Simulation summary

crystal  symmetry  method  result
Y-Ru-Ga compound Y₁₀RuGa₃  P6₃/mmc, no. 194  DFT-r2SCAN  states at the Fermi level 0.84 per eV per atom
gadolinium molybdenum oxide (Gd₅Mo₂O₁₂)  P1, no. 1  r2SCAN+U  electron mass (at 16° from [110]) 4.8 m_e; electron mass (at 12° from [1−10]) 5.3 m_e; electron mass (at 12° from the normal to the ab plane) 12 m_e
Sr-Pd-Cu compound SrPd₃Cu₂  P6/mmm, no. 191  DFT-r2SCAN  field gradient Vzz (Sr) 3.65 ×10²¹ V/m²; field gradient's asymmetry (Sr) 0.00; quadrupole coupling size (Sr) 26.9 MHz; highest NQR line (Sr) 4.48 MHz; field gradient Vzz (Pd) -8.65 ×10²¹ V/m²; field gradient's asymmetry (Pd) 0.55
La2Ir4ZnAs3  P-4m2  DFT-r2SCAN  bulk modulus 163 GPa
lanthanum iridium silicide (La₃Ir₃Si)  C2/m, no. 12  DFT-r2SCAN  interband ε2 (0.5 eV) 76; interband ε2 (0.75 eV) 41; interband ε2 (1 eV) 31; interband ε2 (1.25 eV) 27; interband ε2 (1.5 eV) 23; interband ε2 (2 eV) 22
C₁₂H₁₂Cl₂N₄O₄Pd  Cc, no. 9  r2SCAN+rVV10  nearest neighbours (N–H) 1.02 Å; nearest neighbours (C–H) 1.08 Å; nearest neighbours (O–N) 1.23 Å; nearest neighbours (C–C) 1.38 Å; nearest neighbours (Pd–N) 2.07 Å; nearest neighbours (H–Cl) 2.20 Å
V-Pd-Pt compound V₂PdPt₃  Pmm2, no. 25  DFT-r2SCAN  log moment slope with log volume 4.07; hydrostatic bulk modulus 221 GPa
vanadium oxide (V₄O₉)  C2/m, no. 12  DFT-HSE06  calculated band gap 2.35 eV
Ti-Ru-Ga compound Ti₂Ru₄Ga₃  P-3m1, no. 164  DFT-r2SCAN  absorption of a small sphere in water (400 to 700 nm) 7.1 μm²/μm³; absorption of a small sphere in water (700 to 1350 nm) 2.3 μm²/μm³
Na6MgS4  P63mc  r2SCAN shifted to the HSE06 gap  refractive index at long wavelengths 1.88; electronic permittivity 3.52; refractive index at 589 nm 1.94; birefringence at long wavelengths 0.008; birefringence at 589 nm 0.008; Abbe number 18
LiFeI4  P-42c  r2SCAN+U+rVV10  volume 37.9 Å³/atom
Mg-Ir-Ga compound Mg₃IrGa  Pmmn, no. 59  DFT-r2SCAN  permittivity at 633 nm (ε1) -0.26; permittivity at 633 nm (ε2) 18
Sr2In5Al3  P-4m2  DFT-r2SCAN  states at the Fermi level per eV per atom of its element (Sr 4d) 0.15; states at the Fermi level per eV per atom of its element (In 5s) 0.053; states at the Fermi level per eV per atom of its element (In 5p) 0.16; states at the Fermi level per eV per atom of its element (Al 3p) 0.17
Mg-Rh compound Mg₁₁Rh₂  I-43m, no. 217  DFT-r2SCAN  interband ε2 (3 eV) 11; interband ε2 (5 eV) 2.8
Mn-Ir-Pd-Al compound MnIrPdAl  I-4m2, no. 119  DFT-r2SCAN  interband ε2 (0.5 eV) 8.6; interband ε2 (0.75 eV) 28; interband ε2 (1 eV) 41; interband ε2 (1.25 eV) 49; interband ε2 (1.5 eV) 37; interband ε2 (2 eV) 29
Ba-Au-Zn compound Ba₂AuZn  R3m, no. 160  r2SCAN+rVV10  formation energy -0.46 eV/atom
nickel cobalt oxide (Ni₂Co₃O₈)  P-1, no. 2  r2SCAN+U  elastic constant (C11) 323 GPa; elastic constant (C12) 109 GPa; elastic constant (C13) 118 GPa; elastic constant (C22) 274 GPa; elastic constant (C23) 115 GPa; elastic constant (C33) 333 GPa
KIBr  I4/mmm, no. 139  r2SCAN shifted to the HSE06 gap + SOC  calculated onset above band gap 0.38 eV; onset of direct absorption at 10 per μm 2.99 eV; direct absorption at 589 nm 0.00 per μm; efficiency of an ideal solar cell 0.5 μm thick by direct absorption 7.1 %
cerium plutonium sulfide (Ce₄PuS₁₀)  I4/m, no. 87  r2SCAN shifted to the HSE06 gap  refractive index at 589 nm (across c) 4.98; refractive index at 589 nm (along c) 4.89
LiTl₂AsF₆  Fm-3m, no. 225  DFT-r2SCAN  electron density of states mass 4.7 m_e; effective density of conduction states at 300 K 2.6e+20 per cm³; distance to the next conduction band 0.31 eV; hole mass 3.9 m_e; hole density of states mass 12 m_e; effective density of valence states at 300 K 1e+21 per cm³
MgNiW2O8  P1  r2SCAN+U  field gradient Vzz (Mg) -0.59 ×10²¹ V/m²; field gradient's asymmetry (Mg) 0.67; quadrupole coupling size (Mg) 2.82 MHz; highest NQR line (Mg) 0.789 MHz; field gradient Vzz (Ni) -2.32 ×10²¹ V/m²; field gradient's asymmetry (Ni) 0.93
Ti-Rh-Pt compound Ti₅RhPt₄  P4/mmm, no. 123  DFT-r2SCAN  electrons per atom (filled shells, Ti 3d) 2.8; band centre from the Fermi level (filled shells, Ti 3d) -2.18 eV; electrons per atom (filled shells, Rh 4d) 8.3; band centre from the Fermi level (filled shells, Rh 4d) -3.21 eV; electrons per atom (filled shells, Pt 5d) 8.9; band centre from the Fermi level (filled shells, Pt 5d) -4.20 eV
thallium yttrium uranium selenide (Tl₃Y₂USe₆)  C2/m, no. 12  r2SCAN+rVV10  electron effective mass 0.96 m_e
gadolinium actinium vanadium oxide (GdAcV₂O₈)  I-4m2, no. 119  DFT-r2SCAN  calculated least direct gap 3.42 eV; calculated band gap with spin-orbit coupling 3.28 eV